compound & space group & system & functional & remark & result \\
\hline
the gas-phase dissociation MnCp2 → MnCp + Cp & - & - & ωB97M-V//ωB97X-D3(BJ) & not checked against measurements; a ground state's spin is unsure & bond dissociation energy D_0 3.05 eV \\
otherwise clean Si(001)-(2×1) surface & - & reaction SH* → S* + H* (decomposition of an adsorbed fragment; the group's H moves to a surface Si atom that is two bonds from its site, and its S atom bonds to a surface Si atom that is two bonds from its site) at the two atoms of one dimer (Si-SH and Si-H), lateral cell area of 2.36 nm² & rev-vdW-DF2//r2SCAN+rVV10 & not checked against measurements & reaction energy for forming the product at the most favourable site found -0.53 eV \\
amorphous InGaZnO4 of low density (4.75 g/cm³) & - & O atom (bonded to 1 In and 2 Ga; 2.99 Å from the defect) at an O vacancy (charge 0; the missing O was bonded to 1 In and 2 Ga; nearest metals In at 1.6 Å, Ga at 1.6 Å, Ga at 2.5 Å, Ga at 3.3 Å and Ga at 3.6 Å) & HSE06 on r2SCAN geometries & such values missed their lab check; a learned potential made the glass; includes a lasting rearrangement of the glass; the sign means little, as η is near 1 & electric quadrupole coupling constant C_Q of the O-17 nucleus 5.39 MHz \\
isolated He⁰–Mn⁰ atom pair & - & lowest-energy state found, with respect to the isolated atoms & scalar-relativistic PBE0 & not checked against measurements & potential energy of interaction with the atoms 3.25 Å apart 0.034 eV \\
monoclinic HfO2 & P21/c & substitutional C on the O site (C_O), 4-fold Hf-coordinated O site, mean distance 2.20 Å, total magnetic moment 1 μB for q = -1 and 0 μB for q = -2 & r2SCAN & one charge is never the lowest (negative U); such values missed their lab check & reorganization energy in charge state -1, from the optimized geometry of charge state -2 0.90 eV; S (q = -1, from the q = -2 geometry) 24; effective vibrational quantum ħΩ at charge -1 along the generalized coordinate Q between charge states -1 and -2 30 meV; reorganization energy in charge state -2, from the optimized geometry of charge state -1 0.93 eV; S (q = -2, from the q = -1 geometry) 24; effective vibrational quantum ħΩ at charge -2 along the generalized coordinate Q between charge states -1 and -2 31 meV \\
ZrO2:Gd,Ga (P21/c monoclinic), Gd on 3.12% and Ga on 3.12% of cation sites, compensating vacancies on 1.56% of O sites & - & cell and ions relaxed to zero stress, single Zr30GdGaO63 SQS cell & HSE06 & - & orientationally averaged static dielectric constant, clamped cell 19.3; smallest principal value of εr^S (static) 17.0; ε2^S (static, ε1^S ≤ ε2^S ≤ ε3^S, principal values) 19.8; largest principal static dielectric constant at fixed strain 21.1 \\
0.25 ML O(hcp)/Ru(0001)-(2×2) & - & surface Ru atom (bonded to 9 Ru, and to Br of the adsorbate; 1.2 Å below the adsorbate-free surface's top heavy atom; one of 4 alike) beside reacted SiBr4 (split into Br2Si (on O and Ru) and 2 × Br (on Ru)), coverage 0.99 × 10¹⁴ cm⁻² & PBEsol ΔSCF on r2SCAN+rVV10 geometries & its lab check passed, but had no case like this; other products may be lower & BE(Ru 3d5/2) relative to the Fermi edge with single-line experimental calibration 279.66 eV; XPS chemical shift of Ru 3d5/2 from the substrate component -0.33 eV \\
vacant O site near the amorphous HfO2/monolayer WSe2 interface & - & at a depth of 4.2 Å in amorphous HfO2 from interface 2, 3-fold coordinated by Hf & HISS & one site in one model; a metastable level in HSE06; not converged with the cell's size; the same calculation in HSE06 missed its lab check & ε(+1/0) − E_VBM (monolayer WSe2) 1.47 eV \\
gas-phase diatomic TaCl dissociating to Ta + Cl & - & - & CCSD(T)//ωB97X-D3(BJ) & not checked against measurements; a ground state's spin is unsure; an atom's spin-orbit lowering may be too small & bond dissociation energy D_0 4.29 eV \\
near-interfacial O_i defect in an a-HfO2/a-InGaZnO4 stack & - & 0.5 Å into the amorphous HfO2 from interface 1, bonded to 1 Hf + 1 O + 1 Zn at charge 0, bonded to 1 Hf + 1 In + 1 Zn at charge -2 & HSE06 & one site in one model; its depth differs with its charge & spin-only total magnetic moment of the supercell, charge state -2 0.00 Bohr magnetons; shortest bond distance from the O atom, to a neighbouring Zn, charge state -2 2.03 Å; partial charge of the oxygen atom from intrinsic atomic orbitals, charge state -2 -0.95 e \\
GaN (wurtzite), In content 8.33% of cation sites & - & (0001) monodomain film, in-plane biaxial strain -2%, a single quasi-random Ga44In4N48 configuration & LDA & not checked against measurements & piezoelectric tensor element e33 0.65 C/m2; piezoelectric tensor element e31 -0.68 C/m2; piezoelectric tensor element e15 -0.44 C/m2; piezoelectric modulus e31,f of a laterally clamped film -0.85 C/m2 \\
gaseous Mo(NtBu)2(OH)2 & - & name: bis(tert-butylimido)dihydroxomolybdenum & binary-encounter-Bethe (BEB) theory on Hartree-Fock orbitals with an ωB97M-V threshold & not checked against measurements; Hartree-Fock's electronic state may differ from DFT's & ⟨σ_ion v⟩ for Maxwellian electrons at kT_e = 2 eV 5.6e-16 m³/s; ⟨σ_ion v⟩ for Maxwellian electrons at kT_e = 3 eV 4.8e-15 m³/s; ⟨σ_ion v⟩ for Maxwellian electrons at kT_e = 5 eV 3.4e-14 m³/s; ⟨σ_ion v⟩ for Maxwellian electrons at kT_e = 10 eV 1.9e-13 m³/s \\
non-crystalline Al2O3 carrying 7.2 fluorine atoms per nm² of surface & - & C atom (in C2H6In; bonded to 3 H and In; one of 2 alike) of reacted InMe3 (split into C2H6In (on F) and CH3 (on Al)), coverage 0.90 × 10¹⁴ cm⁻² & HSE06 ΔSCF on r2SCAN+rVV10 geometries & not checked against measurements; one small patch, and a learned potential made the glass; the surface is metastable, as it has a lower form; other products may be lower & C 1s core-level shift (CLS) referenced to C with 3 H and one In as bonded neighbors in the free TMIn molecule 1.69 eV \\
Ta(NMe2)5 adsorbed on hydroxylated bixbyite Y2O3(111), with 3.1 bridging OH per nm² & - & 0.52 intact molecules per nm² & r2SCAN+rVV10 & not checked against measurements & adsorption energy, negative when adsorption is favourable -1.21 eV \\
zinc-blende GaAs & F-43m & Ga on As's site, charge -1, spin 1/2, about C3v symmetry, nucleus: As with 4 Ga at 2.45 Å, 7.96 Å from the atom with the most spin, mean of 3 alike & DD-PBE0 on HSE06 geometries & the isotropic part lacks core polarization & Fermi contact hyperfine constant of ⁷⁵As 4.00 MHz; ⁷⁵As anisotropic hyperfine constant b (A∥ = a + 2b) 3.50 MHz \\
vacant O site near the amorphous HfO2/monolayer MoS2 interface & - & at a depth of 5.2 Å in amorphous HfO2 from interface 1, 4-fold coordinated by Hf & HISS & one site in one model; a nearby site is lower; a lower state of another sort isn't counted; not converged with the cell's size; a lower structure may be missing; the same calculation in HSE06 missed its lab check & defect effective U parameter centered on charge state +1 -0.56 eV \\
fcc Rh Σ5 (310)[001] symmetric tilt grain boundary with C segregant & - & solute in interstitial positions, 1.09 per nm² of boundary area & r2SCAN & - & closest C-Rh approach 1.95 Å; net Bader charge of the C solute atom -0.52 e; extra boundary-normal displacement of the grains compared with the clean boundary (positive = expansion) 0.07 Å \\
dangling bond on a Si atom back-bonded to three Si atoms, with F added, near the interface between SiO2 and Si(001) & - & 0.8 Å deep in Si, measured from interface 2 & HISS & one site in one model; the site was built around H, so may be tight; a lower structure may be missing; not checked against measurements & dissociation energy for release of a free F atom, defect charge q = 0 in both initial and final states 5.66 eV; binding energy referenced to a single F atom in vacuum (p-type limit with EF at the Si VBM, positive for exothermic binding) 5.66 eV; dissociation energy to release a free F atom with the Fermi level at midgap of Si (positive if bound) 5.66 eV; binding energy Eb with respect to a free F atom (EF at the Si CBM, Eb > 0 if bound) 5.41 eV \\
gaseous MoF6 & - & name: molybdenum hexafluoride & ωB97M-V without VV10//ωB97X-D3(BJ) & not checked against measurements & rotationally averaged electronic polarisability in the static limit 7.18 Å3 \\
(110) face of bcc tungsten carrying 7.9 C atoms/nm² annealed from a random as-deposited configuration & - & averaged over 2 configurations, surface cell area 114 Å² & r2SCAN & not checked against measurements & fraction of reflected electrons with conserved in-plane wavevector 0.30; interband reflection probability of electrons 0.40 \\
β-Si3N4(0001) surface bearing 6.0 NH2 and 6.0 NH per nm², with 2.7 HF per nm² adsorbed & - & removal of one surface atom as NH3(g), A = 1.50 nm² per surface cell & rev-vdW-DF2//r2SCAN+rVV10 & not checked against measurements; an upper bound & E_removal (easiest site found, any ligands from the surface) 0.54 eV \\
In-Ga-Zn oxide (amorphous, 4:1:1 metal atomic ratio) & - & Ga atom (bonded to 4 O; 2.67 Å from the defect) at interstitial H (charge -1; as a hydroxyl; nearest metals Zn at 2.2 Å, In at 2.4 Å, In at 2.6 Å, Ga at 2.7 Å and Zn at 3.2 Å) & r2SCAN & such values missed their lab check; a learned potential made the glass; the structure isn't a minimum in HSE06; metals trap two of the electrons, and in HSE06 such forms are almost never as stable as charge +1; includes a lasting rearrangement of the glass & ⁷¹Ga NMR quadrupolar coupling parameter C_Q -12.5 MHz; EFG asymmetry parameter η 0.63 \\
Cu2O & Pn-3m & substitutional La on the Cu site (La_Cu) & HSE06 & - & dNN(La–O) at q = +2 2.26 Å; off-centre displacement of the La atom at charge +2 0.95 Å; dNN(La–O) at q = +1 2.28 Å; off-centre displacement of the La atom at charge +1 0.90 Å \\
electron-impact ion-pair formation from gas-phase SiH(NH2)3 giving Si(NH2)3⁺ and H⁻ & - & - & ωB97M-V//ωB97X-D3(BJ) & not checked against measurements & thermochemical threshold at 0 K 8.55 eV \\